Calculated properties

MgO in Fm-3m, Ga migration by the interstitial mechanism, path: the lowest for long-range travel, charge +3 / HSE06 (remark: a rival form or path lies close; not checked against measurements) / minimum eigenvalue of ΔPij = Pij(saddle) − ⟨Pij(ground state)⟩, averaged over orientations, P being the elastic dipole tensor (positive for expansion): -18.4 eV / middle eigenvalue of ΔP = P_saddle − ⟨P_ground state⟩, with ⟨ ⟩ the average over orientations (positive for lattice expansion): 9.5 eV / ΔP_max, largest principal elastic dipole of the transition state after subtracting the orientation-averaged ground-state dipole (positive for dilatation of the crystal): 10.9 eV
fluorite-type cobalt disilicide in Fm-3m, Si-vacancy-assisted migration of Si-site B, path: the lowest for long-range travel / PBEsol (remark: a rival form or path lies close; not checked against measurements) / minimum eigenvalue of ΔPij = Pij(saddle) − ⟨Pij(ground state)⟩, averaged over orientations, P being the elastic dipole tensor (positive for expansion): -5.9 eV / middle eigenvalue of ΔP = P_saddle − ⟨P_ground state⟩, with ⟨ ⟩ the average over orientations (positive for lattice expansion): -1.4 eV / ΔP_max, largest principal elastic dipole of the transition state after subtracting the orientation-averaged ground-state dipole (positive for dilatation of the crystal): 14.8 eV